Relaxed structures from a DFT study of HI adsorbed on Mo(321) precovered with 5.4 I per nm²

They can include metastable forms and reference structures, such as a clean host or a free molecule. Learned potentials proposed many of the starting structures, and made any amorphous part.

A slab (HI7Mo66), relaxed in rev-vdW-DF2 with the first 30 atoms held:
74
Lattice="9.9571 0 0 -1.9914 11.1768 0 0 0 27.5" pbc="T T F"
Mo 0 0 6
Mo 7.966 1.863 6
Mo 5.974 3.726 6
Mo 3.983 5.588 6
Mo 1.991 7.451 6
Mo 0 9.314 6
Mo 2.987 0.532 6.841
Mo 0.996 2.395 6.841
Mo 8.961 4.258 6.841
Mo 6.97 6.121 6.841
Mo 4.978 7.983 6.841
Mo 2.987 9.846 6.841
Mo 5.974 1.065 7.683
Mo 3.983 2.927 7.683
Mo 1.991 4.79 7.683
Mo 0 6.653 7.683
Mo 7.966 8.516 7.683
Mo 5.974 10.379 7.683
Mo 8.961 1.597 8.525
Mo 6.97 3.46 8.525
Mo 4.978 5.322 8.525
Mo 2.987 7.185 8.525
Mo 0.996 9.048 8.525
Mo -0.996 10.911 8.525
Mo 3.983 0.266 9.366
Mo 1.991 2.129 9.366
Mo 0 3.992 9.366
Mo 7.966 5.854 9.366
Mo 5.974 7.717 9.366
Mo 3.983 9.58 9.366
Mo 6.986 0.804 10.21
Mo 4.994 2.664 10.221
Mo 3.004 4.53 10.213
Mo 1.012 6.39 10.221
Mo -0.978 8.256 10.213
Mo 6.986 10.116 10.22
Mo 0.04 1.313 11.067
Mo 8.009 3.18 11.065
Mo 6.013 5.039 11.067
Mo 4.026 6.905 11.066
Mo 2.03 8.764 11.069
Mo 0.044 10.632 11.07
Mo 3.01 1.867 11.844
Mo -0.972 5.595 11.84
Mo 5.002 9.318 11.839
Mo 1.024 3.707 11.916
Mo 6.999 7.433 11.913
Mo 3.015 11.158 11.915
Mo 5.967 2.332 12.732
Mo 1.983 6.057 12.737
Mo 7.959 9.781 12.737
Mo 7.981 0.478 12.763
Mo 3.997 4.203 12.769
Mo 0.016 7.931 12.77
Mo 1.006 1.056 13.504
Mo 8.947 3.055 13.491
Mo 6.98 4.785 13.496
Mo 4.964 6.776 13.495
Mo 3 8.508 13.496
Mo 0.983 10.504 13.503
Mo 3.962 1.61 14.33
Mo 2.043 3.358 14.302
Mo -0.025 5.336 14.328
Mo 8.02 7.086 14.298
Mo 5.952 9.058 14.325
Mo 4.041 10.813 14.294
I 8.929 1.079 15.488
I 4.971 4.801 15.51
I 1.001 8.529 15.516
I 5.132 0.753 16.711
I 1.072 4.439 16.72
I 7.05 8.166 16.715
H 1.851 0.475 17.098
I 1.416 0.267 18.663

A slab (HI7Mo66), relaxed in rev-vdW-DF2 with the first 30 atoms held:
74
Lattice="9.9571 0 0 -1.9914 11.1768 0 0 0 27.5" pbc="T T F"
Mo 0 0 6
Mo 7.966 1.863 6
Mo 5.974 3.726 6
Mo 3.983 5.588 6
Mo 1.991 7.451 6
Mo 0 9.314 6
Mo 2.987 0.532 6.841
Mo 0.996 2.395 6.841
Mo 8.961 4.258 6.841
Mo 6.97 6.121 6.841
Mo 4.978 7.983 6.841
Mo 2.987 9.846 6.841
Mo 5.974 1.065 7.683
Mo 3.983 2.927 7.683
Mo 1.991 4.79 7.683
Mo 0 6.653 7.683
Mo 7.966 8.516 7.683
Mo 5.974 10.379 7.683
Mo 8.961 1.597 8.525
Mo 6.97 3.46 8.525
Mo 4.978 5.322 8.525
Mo 2.987 7.185 8.525
Mo 0.996 9.048 8.525
Mo -0.996 10.911 8.525
Mo 3.983 0.266 9.366
Mo 1.991 2.129 9.366
Mo 0 3.992 9.366
Mo 7.966 5.854 9.366
Mo 5.974 7.717 9.366
Mo 3.983 9.58 9.366
Mo 6.986 0.804 10.21
Mo 4.994 2.664 10.221
Mo 3.004 4.529 10.213
Mo 1.012 6.39 10.221
Mo -0.978 8.256 10.213
Mo 6.986 10.116 10.22
Mo 0.04 1.313 11.067
Mo 8.009 3.18 11.065
Mo 6.013 5.039 11.067
Mo 4.026 6.905 11.066
Mo 2.031 8.764 11.069
Mo 0.044 10.632 11.07
Mo 3.01 1.867 11.844
Mo -0.972 5.595 11.84
Mo 5.003 9.318 11.839
Mo 1.024 3.707 11.916
Mo 6.999 7.433 11.913
Mo 3.015 11.158 11.915
Mo 5.968 2.332 12.732
Mo 1.983 6.057 12.737
Mo 7.959 9.781 12.737
Mo 7.981 0.478 12.764
Mo 3.997 4.203 12.769
Mo 0.016 7.931 12.77
Mo 1.006 1.056 13.504
Mo 8.947 3.055 13.491
Mo 6.98 4.784 13.496
Mo 4.964 6.776 13.494
Mo 3 8.507 13.496
Mo 0.983 10.504 13.503
Mo 3.962 1.61 14.33
Mo 2.043 3.357 14.302
Mo -0.025 5.336 14.327
Mo 8.02 7.086 14.298
Mo 5.951 9.058 14.325
Mo 4.041 10.813 14.294
I 8.929 1.079 15.488
I 4.972 4.802 15.51
I 1.001 8.529 15.516
I 5.133 0.754 16.711
I 1.073 4.439 16.72
I 7.051 8.165 16.715
H 1.837 0.438 17.085
I 1.423 0.256 18.66

A slab (HI7Mo66), relaxed in rev-vdW-DF2 with the first 30 atoms held:
74
Lattice="9.9571 0 0 -1.9914 11.1768 0 0 0 27.5" pbc="T T F"
Mo 0 0 6
Mo 7.966 1.863 6
Mo 5.974 3.726 6
Mo 3.983 5.588 6
Mo 1.991 7.451 6
Mo 0 9.314 6
Mo 2.987 0.532 6.841
Mo 0.996 2.395 6.841
Mo 8.961 4.258 6.841
Mo 6.97 6.121 6.841
Mo 4.978 7.983 6.841
Mo 2.987 9.846 6.841
Mo 5.974 1.065 7.683
Mo 3.983 2.927 7.683
Mo 1.991 4.79 7.683
Mo 0 6.653 7.683
Mo 7.966 8.516 7.683
Mo 5.974 10.379 7.683
Mo 8.961 1.597 8.525
Mo 6.97 3.46 8.525
Mo 4.978 5.322 8.525
Mo 2.987 7.185 8.525
Mo 0.996 9.048 8.525
Mo -0.996 10.911 8.525
Mo 3.983 0.266 9.366
Mo 1.991 2.129 9.366
Mo 0 3.992 9.366
Mo 7.966 5.854 9.366
Mo 5.974 7.717 9.366
Mo 3.983 9.58 9.366
Mo 6.985 0.8 10.226
Mo 5.004 2.662 10.21
Mo 3.013 4.523 10.221
Mo 1.01 6.378 10.211
Mo -0.972 8.246 10.216
Mo 6.986 10.118 10.205
Mo 8.002 3.182 11.035
Mo 0.056 1.302 11.081
Mo 6.024 5.047 11.059
Mo 4.024 6.907 11.059
Mo 2.035 8.765 11.066
Mo 0.038 10.627 11.074
Mo 6.997 7.446 11.845
Mo 4.987 0.014 11.872
Mo 3.014 1.826 11.909
Mo 1.022 3.704 11.887
Mo -0.951 5.577 11.915
Mo 4.998 9.297 11.908
Mo 7.951 0.497 12.738
Mo 4.021 4.202 12.684
Mo 0.011 7.917 12.749
Mo 7.959 9.792 12.73
Mo 6.02 2.375 12.768
Mo 2.003 6.074 12.768
Mo 8.991 2.954 13.435
Mo 6.961 4.86 13.482
Mo 4.977 6.681 13.487
Mo 2.986 8.604 13.494
Mo 0.992 10.348 13.487
Mo 1.011 1.094 13.583
Mo 2.007 3.433 14.199
Mo 7.954 7.188 14.303
Mo 5.992 8.976 14.289
Mo 3.97 10.913 14.306
Mo 4.091 1.587 14.366
Mo -0.003 5.275 14.362
I 2.902 6.538 15.508
I -1.016 10.022 15.478
I 5.901 3.371 15.645
I 0.018 2.625 16.099
I 5.154 10.114 16.717
I -1.107 6.323 16.797
I 3.489 0.811 17.078
H 4.583 1.694 17.973

A slab (HI7Mo66), relaxed in rev-vdW-DF2 with the first 30 atoms held:
74
Lattice="9.9571 0 0 -1.9914 11.1768 0 0 0 27.5" pbc="T T F"
Mo 0 0 6
Mo 7.966 1.863 6
Mo 5.974 3.726 6
Mo 3.983 5.588 6
Mo 1.991 7.451 6
Mo 0 9.314 6
Mo 2.987 0.532 6.841
Mo 0.996 2.395 6.841
Mo 8.961 4.258 6.841
Mo 6.97 6.121 6.841
Mo 4.978 7.983 6.841
Mo 2.987 9.846 6.841
Mo 5.974 1.065 7.683
Mo 3.983 2.927 7.683
Mo 1.991 4.79 7.683
Mo 0 6.653 7.683
Mo 7.966 8.516 7.683
Mo 5.974 10.379 7.683
Mo 8.961 1.597 8.525
Mo 6.97 3.46 8.525
Mo 4.978 5.322 8.525
Mo 2.987 7.185 8.525
Mo 0.996 9.048 8.525
Mo -0.996 10.911 8.525
Mo 3.983 0.266 9.366
Mo 1.991 2.129 9.366
Mo 0 3.992 9.366
Mo 7.966 5.854 9.366
Mo 5.974 7.717 9.366
Mo 3.983 9.58 9.366
Mo 6.987 0.804 10.213
Mo 4.995 2.664 10.22
Mo 3.004 4.53 10.211
Mo 1.012 6.39 10.22
Mo -0.979 8.255 10.213
Mo 6.986 10.116 10.221
Mo 0.039 1.312 11.068
Mo 8.01 3.18 11.067
Mo 6.014 5.038 11.067
Mo 4.026 6.906 11.066
Mo 2.031 8.764 11.068
Mo 0.044 10.631 11.066
Mo 3.011 1.867 11.841
Mo -0.972 5.593 11.842
Mo 5.002 9.32 11.841
Mo 1.024 3.707 11.915
Mo 6.998 7.433 11.915
Mo 3.015 11.158 11.914
Mo 5.967 2.33 12.736
Mo 1.983 6.057 12.735
Mo 7.957 9.782 12.736
Mo 7.981 0.478 12.768
Mo 3.997 4.204 12.766
Mo 0.014 7.93 12.767
Mo 1.008 1.056 13.496
Mo 8.949 3.052 13.498
Mo 6.982 4.782 13.498
Mo 4.963 6.777 13.494
Mo 2.998 8.509 13.497
Mo 0.981 10.502 13.495
Mo 3.958 1.609 14.326
Mo 2.045 3.361 14.296
Mo -0.022 5.337 14.327
Mo 8.018 7.085 14.299
Mo 5.948 9.061 14.327
Mo 4.036 10.812 14.298
I 8.962 1.076 15.511
I 4.97 4.796 15.499
I 0.988 8.526 15.511
I 5.055 0.71 16.72
I 1.121 4.472 16.726
I 7.048 8.164 16.719
I 7.717 3.9 18.569
H 6.395 3.698 19.505

A slab (HI7Mo66), relaxed in rev-vdW-DF2 with the first 30 atoms held:
74
Lattice="9.9571 0 0 -1.9914 11.1768 0 0 0 27.5" pbc="T T F"
Mo 0 0 6
Mo 7.966 1.863 6
Mo 5.974 3.726 6
Mo 3.983 5.588 6
Mo 1.991 7.451 6
Mo 0 9.314 6
Mo 2.987 0.532 6.841
Mo 0.996 2.395 6.841
Mo 8.961 4.258 6.841
Mo 6.97 6.121 6.841
Mo 4.978 7.983 6.841
Mo 2.987 9.846 6.841
Mo 5.974 1.065 7.683
Mo 3.983 2.927 7.683
Mo 1.991 4.79 7.683
Mo 0 6.653 7.683
Mo 7.966 8.516 7.683
Mo 5.974 10.379 7.683
Mo 8.961 1.597 8.525
Mo 6.97 3.46 8.525
Mo 4.978 5.322 8.525
Mo 2.987 7.185 8.525
Mo 0.996 9.048 8.525
Mo -0.996 10.911 8.525
Mo 3.983 0.266 9.366
Mo 1.991 2.129 9.366
Mo 0 3.992 9.366
Mo 7.966 5.854 9.366
Mo 5.974 7.717 9.366
Mo 3.983 9.58 9.366
Mo 7.006 0.791 10.207
Mo 4.989 2.656 10.207
Mo 3.001 4.524 10.233
Mo 1.015 6.388 10.214
Mo -0.982 8.26 10.208
Mo 6.999 10.105 10.221
Mo 8.001 3.192 11.044
Mo 4.016 6.901 11.038
Mo 0.061 1.319 11.057
Mo 6.009 5.037 11.076
Mo 2.04 8.747 11.065
Mo 0.057 10.633 11.082
Mo 3.008 1.869 11.904
Mo 1.017 3.725 11.883
Mo -0.991 5.582 11.862
Mo 6.992 7.425 11.907
Mo 5.016 9.296 11.909
Mo 3.011 11.148 11.873
Mo 7.993 0.495 12.702
Mo 5.987 2.358 12.699
Mo 0.047 7.938 12.714
Mo 3.967 4.226 12.766
Mo 2.002 6.039 12.774
Mo 8.012 9.816 12.759
Mo 8.979 2.962 13.436
Mo 0.996 1.135 13.523
Mo 4.947 6.648 13.489
Mo 3.018 8.469 13.486
Mo 1.069 10.469 13.516
Mo 6.951 4.779 13.556
Mo 7.922 7.121 14.231
Mo 3.999 1.532 14.277
Mo -0.001 5.342 14.273
Mo 5.957 9.095 14.321
Mo 4.046 11.012 14.285
Mo 1.941 3.416 14.432
I 7.128 2.272 15.475
I 0.969 8.302 15.457
I 7.968 10.637 15.644
I 6.059 6.007 16.08
I 4.299 9.52 16.652
I 3.402 2.333 16.792
I 0.432 4.46 16.809
H 5.284 10.479 17.68
